Simulation summary

Within SevenNet-0 (machine-learned potential), Sr2HfPbO6 in R3, #146 is found to have a bulk modulus of 119 GPa.